Calculated properties

formula & space group & system & theory & remark & result \\
\hline
sphalerite ZnTe & - & vanadium replacing Zn, substituted fraction x = 1/16 & r2SCAN+rVV10 & - & total spin magnetic moment of the cell 3 μB; largest on-site spin moment 2.664 μB \\
ordered Ba$_{0.5}$Sr$_{0.5}$AgZn & P$\bar{3}$m1, #164 & (11$\bar{2}$0) face, 4.6 Å slab & r2SCAN meta-GGA & - & calculated band gap 0.0 eV \\
Zr$_6$CoSn$_2$ & P$\bar{6}$2m, #189 & neutral Co-on-Zr antisite ($\mathrm{Co_{Zr}}$) (14-fold site), 27-atom cell, μ$_i$ = μ$_i$(pure element) & MACE-MPA-0 (machine-learned potential) & - & formation energy E$_f$ 1.5 eV \\
NaInSi$_2$O$_6$ & C2/c, #15 & (001) face, 10.3 Å slab & GGA-PBEsol & - & IP 5.8 eV \\
Zr$_8$N$_2$O & C2/m, #12 & (010) face, 11.5 Å slab & GGA-PBEsol & - & E$_{vac}$ − E$_F$ 3.1 eV \\
Mo$_2$N$_3$ & Cm, #8 & (010) face, 12.8 Å slab & r2SCAN meta-GGA & - & mean nearest-neighbour distance 2.002 Å; slab thickness between the outermost nuclei 11.44 Å; minimum atomic pair distance r$_{min}$ 1.887 Å \\
Ti$_2$MnFe & Fm$\bar{3}$m, #225 & (110) face, 8.3 Å slab & r2SCAN meta-GGA & doubtful & E$_{vac}$ − E$_F$ 4.5 eV \\
RbSeS$_2$ & P1, #1 & - & r2SCAN meta-GGA & doubtful: it relaxed to a cell whose proportions differ from the given one's by over 8% & harmonic mean of the directional hole effective masses 0.910 m0; shear modulus (VRH average) 4.44 GPa; Young's modulus E in the Hill approximation 11.19 GPa; polycrystalline Poisson's ratio ν (Hill average) 0.261; v$_L$ (polycrystal) 2.143 km/s; polycrystalline transverse sound velocity 1.220 km/s \\
ordered Mg$_{0.375}$Cd$_{0.25}$Zn$_{0.375}$O & Cm, #8 & N replacing O ($\mathrm{N_{O}}$) (site 4 of 8), substituted fraction x = 1/16 & r2SCAN meta-GGA & - & total spin magnetic moment of the cell 1 μB; largest on-site spin moment 0.620 μB \\
Ta4CN3 & P-6m2 & (11-20) surface, 4.4 Å film & r2SCAN meta-GGA & - & density of electronic states g(E) within roughly 0.2 eV on either side of the Fermi level 0.927 states/eV per atom \\
TlTe & C2/c, #15 & - & vdW-DF2 & doubtful & density of electronic states g(E) within roughly 0.4 eV on either side of the Fermi level 0.294 states/eV per atom \\
Ca$_2$Au$_9$Sn & C2/m, #12 & Cd replacing Au ($\mathrm{Cd_{Au}}$) (6-fold site), substituted fraction x = 1/27 & GGA-PBEsol & doubtful: the cells may differ in a second way, such as a distortion that only some of them made, so their differences needn't come from the stated change & density of electronic states g(E) within roughly 0.4 eV on either side of the Fermi level 0.372 states/eV per atom \\
BaAuO$_2$ & P6$_3$/mmc, #194 & F replacing O ($\mathrm{F_{O}}$), substituted fraction x = 1/16 & SevenNet-l3i5 (machine-learned potential) & - & energy of substitution -2.5 eV \\
Sc$_8$As$_3$PTe$_3$ & R$\bar{3}$m, #166 & neutral As-on-Te antisite ($\mathrm{As_{Te}}$), 30-atom cell, μ$_i$ = μ$_i$(pure element) & r2SCAN meta-GGA & - & formation energy E$_f$ -0.3 eV \\
BaMnWO$_6$ & P312, #149 & neutral vacancy on the O sublattice ($\mathrm{V_{O}}$), 27-site supercell & GGA-PBEsol & - & total spin magnetic moment of the cell 9 μB; largest on-site spin moment 3.124 μB \\
Ti2NiAs & P21/m & (010) surface, 5.4 Å film & r2SCAN meta-GGA & - & mean nearest-neighbour distance 2.405 Å; slab thickness between the outermost nuclei 4.046 Å; minimum atomic pair distance r$_{min}$ 2.334 Å \\